Computed values

Crystal; Symmetry; System; Functional; Remark; Result; measured
MgZn2O3; P3m1; biaxially strained by -4.5% in the (10-10) plane, cell otherwise fixed; DFT (PBE); -; "harmonic mean of the directional hole effective masses 0.831 m₀; energy relative to the unstrained structure 47.31 meV/atom; mean in-plane stress (negative in compression) -14.49 GPa"; -
scandium orthoaluminate (ScAlO3); R3; -; DFT (PBEsol); -; harmonic mean of the directional hole effective masses 1.232 m₀; -
Pb2MgS2Se; P-3m1; -; RPBE; -; harmonic mean of the directional hole effective masses 0.251 m₀; -
rhombohedral lanthanum gallium oxide; R-3c; -; DFT-LDA; -; harmonic mean of the directional hole effective masses 1.360 m₀; -
bromine(III) fluoride (BrF3); Cmc2_1; ε_biax = +0.5% in the (001) plane; PBE+D3; -; harmonic mean of the directional hole effective masses 2.116 m₀; -
LaMnPO; P4/nmm; at a pressure of 4 GPa; SCAN; doubtful; harmonic mean of the directional hole effective masses 0.649 m₀; -
ordered Zn0.5Cd0.5S0.5Se0.5; Pm; +2% uniaxial deformation along [010]; DFT (r2SCAN); -; "harmonic mean of the directional hole effective masses 0.348 m₀; energy relative to the unstrained structure 1.828 meV/atom; axial stress under uniaxial loading (tensile positive) 1.287 GPa"; -
SnSi5C6; P3m1; -; DFT (PBEsol); -; harmonic mean of the directional hole effective masses 0.607 m₀; -
ordered Mg0.2Cd0.8S; R3m; -; DFT (PBE); -; harmonic mean of the directional hole effective masses 0.419 m₀; -
Zn6SeTe5; Cm; -; PBE+D3; -; harmonic mean of the directional hole effective masses 0.199 m₀; -
21R-carborundum; R3m; +2.25% shear, axes [0001] and [1-100]; DFT (PBEsol); -; "harmonic mean of the directional hole effective masses 0.623 m₀; energy relative to the unstrained structure 2.625 meV/atom; shear component of the stress tensor 3.611 GPa"; unstrained SiC (phase not stated): hole mass 1 m_e (mean value)
Mg2Cd2ZnHgTe6; C2; -; PBE+D3(BJ); -; harmonic mean of the directional hole effective masses 0.174 m₀; -
GaNbC2; P6_3mc; ε_biax = +1.5% in the (11-20) plane; WC; doubtful: the gap is so narrow that the bands may be inverted; harmonic mean of the directional hole effective masses 0.730 m₀; -
ZnSnBr6; -; two-dimensional crystal; RPBE+D3; doubtful: the differences between the cells may be largely numerical noise or rounding; harmonic mean of the directional hole effective masses 1.699 m₀; -
TiSiO4; P2; -; DFT (r2SCAN); doubtful; harmonic mean of the directional hole effective masses 2.297 m₀; -
Ba2SrZr2SnO9; P3m1; -; DFT (PBE); doubtful; harmonic mean of the directional hole effective masses 1.199 m₀; -
YAl4N5; R-3m; -; DFT (r2SCAN); -; harmonic mean of the directional hole effective masses 0.479 m₀; -
Ti3SiGe4; P3m1; -; DFT (r2SCAN); doubtful: the gap is so narrow that the bands may be inverted; harmonic mean of the directional hole effective masses 2.354 m₀; -
ordered In0.25Ga0.75N; Cm; ε_biax = -1% in the (100) plane; DFT-LDA; -; harmonic mean of the directional hole effective masses 0.293 m₀; -
beta-trisilicon tetranitride; P6_3/m; -; DFT (PBE); -; harmonic mean of the directional hole effective masses 1.037 m₀; -
ordered Cd0.5Hg0.5S; Cm; -0.5% uniaxial deformation along [100]; DFT (PBEsol); doubtful: the gap is so narrow that the bands may be inverted; harmonic mean of the directional hole effective masses 0.115 m₀; -
Ca2BiTaO6; Pmm2; -; DFT (PBEsol); doubtful; harmonic mean of the directional hole effective masses 1.214 m₀; -
ordered GaSe0.5S0.5; -; two-dimensional crystal, -1% uniaxial strain along the shortest lattice vector; DFT (PBE); doubtful; harmonic mean of the directional hole effective masses 2.689 m₀; -
tin(II) selenide (SnSe); -; two-dimensional crystal, under an in-plane biaxial strain of +1%; DFT (PBEsol); doubtful; harmonic mean of the directional hole effective masses 0.092 m₀; -
cubic lead hafnium oxide; -; -; DFT (PBE); doubtful; harmonic mean of the directional hole effective masses 1.677 m₀; -
ZrSiC2; P6_3mc; -1.5% uniaxial deformation along [0001]; optB88-vdW; -; harmonic mean of the directional hole effective masses 0.706 m₀; -
ordered CuIn0.5Ga0.5O2; P-3m1; +2.4% uniaxial deformation along [1-100]; DFT (PBEsol); doubtful; harmonic mean of the directional hole effective masses 2.689 m₀; -
ordered Sn0.5Si0.5O2; P2; -1.5% uniaxial deformation along [010]; DFT (PBEsol); doubtful; harmonic mean of the directional hole effective masses 6.177 m₀; -
Hf2TiSnO8; Immm; +1.5% uniaxial strain along [010]; DFT (PBEsol); -; "harmonic mean of the directional hole effective masses 1.923 m₀; energy relative to the unstrained structure 2.674 meV/atom; axial stress under uniaxial loading (tensile positive) 5.106 GPa"; -
ScBi2AlO6; R3; biaxially strained by +3% in the (0001) plane, cell otherwise fixed; SCAN; doubtful; harmonic mean of the directional hole effective masses 3.688 m₀; -
CaFCl; P6_3/mmc; +1.5% strain along [1-100], no Poisson relaxation; DFT (PBE); -; "harmonic mean of the directional hole effective masses 1.429 m₀; energy relative to the unstrained structure 1.145 meV/atom; axial stress under uniaxial loading (tensile positive) 1.308 GPa"; -
Ba2Ta2O7; Fd-3m; -; DFT (PBE); doubtful; harmonic mean of the directional hole effective masses 1.125 m₀; -